{"formula": "Rb2AgAs", "sg": "Cmcm", "xc": "r²SCAN+rVV10", "calculated band gap E_g [eV]": 1.44}
{"formula": "NaAlGeSe₄", "sg": "I-4", "xc": "GW (G₀W₀@r²SCAN)", "calculated band gap E_g [eV]": 3.52}
{"formula": "KHfS₂", "sg": "R-3m", "case": "without spin polarization", "xc": "r2SCAN", "calculated band gap E_g [eV]": 0.00}
{"formula": "Rb₂Pb₂Se₃", "sg": "I2₁3", "xc": "HSE06", "calculated band gap E_g [eV]": 1.95}
{"formula": "Li₅AgS₃", "sg": "Imm2", "xc": "r²SCANh", "calculated band gap E_g [eV]": 3.69}
{"formula": "PbPtF₆", "sg": "R-3m", "xc": "an optimally tuned hybrid with spin-orbit coupling", "calculated band gap E_g [eV]": 5.41}
{"formula": "SiBrF₃", "sg": "R3m", "xc": "HSE06", "calculated band gap E_g [eV]": 6.95}
{"formula": "strontium magnesium tungstate (Sr₂MgWO₆)", "sg": "R-3", "measured": "Sr2MgWO6 (phase not stated): optical gap 3.6 eV (absorption onset, approximate)", "xc": "r2SCAN", "calculated band gap E_g [eV]": 3.50}